{"compound": "Fe3Co3PdPt2Ni3", "space_group": "Pm", "method": "EAM (force field)", "compression modulus [GPa]": 174}
{"compound": "ordered Ta0.5Nb0.5N", "space_group": "Imm2", "method": "PET-MAD-S 1.6 (machine-learned potential)", "compression modulus [GPa]": 272}
{"compound": "A15 Nb3Si", "method": "r2SCAN", "compression modulus [GPa]": 190}
{"compound": "GaAl2N2As", "space_group": "I-4m2", "method": "PET-OMat-S (machine-learned potential)", "compression modulus [GPa]": 119}
{"compound": "ordered Ge1.5Sn1.5N4", "space_group": "P-6", "method": "PBEsol", "compression modulus [GPa]": 99}
{"compound": "ordered In0.5Ga0.5P", "space_group": "Cm", "method": "r2SCAN", "compression modulus [GPa]": 77}
{"compound": "ordered ZnSe0.25S0.75", "space_group": "P-43m", "method": "PBEsol+D3(BJ)", "compression modulus [GPa]": 80}
{"compound": "Si2CGe", "space_group": "Pmn2_1", "method": "PBE", "compression modulus [GPa]": 110}
{"compound": "Ta2MoCo", "space_group": "Fm-3m", "method": "MACE-MPA-0 (machine-learned potential)", "compression modulus [GPa]": 243}
{"compound": "IrPtSi2", "space_group": "Pmn2_1", "method": "PET-MAD-S 1.6 (machine-learned potential)", "compression modulus [GPa]": 180}
{"compound": "CdMgSSe", "space_group": "Pmm2", "method": "PET-OMat-S (machine-learned potential)", "compression modulus [GPa]": 49}
{"compound": "In2GaAlSb3As", "space_group": "Pmm2", "method": "LDA", "compression modulus [GPa]": 53}
{"compound": "SnGe2CSi8", "space_group": "Cm", "method": "PET-OMat-S (machine-learned potential)", "compression modulus [GPa]": 82}
{"compound": "PdPt5Ga2", "space_group": "I4/mmm", "method": "MACE-MPA-0 (machine-learned potential)", "compression modulus [GPa]": 197}
{"compound": "BiSbAs2O8", "space_group": "Pm", "method": "PBEsol", "compression modulus [GPa]": 41}
{"compound": "ordered Sn0.25Si0.5Ge0.25", "space_group": "Fmm2", "method": "PBEsol", "compression modulus [GPa]": 64}